rhombohedral SbBiSeTe₂ [R3m], two-dimensional crystal, 3-layer | r²SCAN+D3(BJ) | mean electron mass: 0.10 electron masses
tetragonal Ni₂CaO₄ [I4₁/a] | r2SCAN (remark: doubtful) | mean electron mass: 3.43 electron masses
tetragonal ordered Sc₀.₈In₀.₂N [I4/mmm] | PBE (remark: doubtful: the gap is so narrow that the bands may be inverted) | mean electron mass: 0.25 electron masses
orthorhombic SnMg₂S₃ [Immm] | PBEsol | mean electron mass: 0.39 electron masses
orthorhombic boron nitride (BN) [Fmm2] | LDA | mean electron mass: 0.46 electron masses
cubic ordered BaTe₀.₂₅S₀.₇₅ [Pm-3m] | GLLB-SC | mean electron mass: 0.43 electron masses
Sn2SSe3 [P21/m], sheet, 1 layer | r²SCAN+D3(BJ) (remark: doubtful) | mean electron mass: 0.33 electron masses
rhombohedral Mg₈As₄BrCl₃ [R-3m] | PBE | mean electron mass: 0.16 electron masses
monoclinic HfGeSi₄N₈ [Pm] | PBE | mean electron mass: 0.64 electron masses
monoclinic HgMg₅STe₂Se₃ [Cm] | PBE | mean electron mass: 0.17 electron masses
monoclinic TiSiN₂O [Cc] | PBEsol (remark: doubtful) | mean electron mass: 4.53 electron masses
HfZrS2Se2 [Cm], sheet, 1 layer | PBE+D3(BJ) (remark: doubtful) | mean electron mass: 0.36 electron masses
triclinic CrCsAsPTe₇ [P1] | SCAN (remark: doubtful) | mean electron mass: 0.34 electron masses
CaCdSi2O6 [C2/c] | mBJ | mean electron mass: 0.50 electron masses
tetragonal scandium tantalate (ScTaO₄) [I-4m2] | PBEsol (remark: doubtful) | mean electron mass: 0.47 electron masses
ScInO3 [R3c] | r2SCAN | mean electron mass: 0.41 electron masses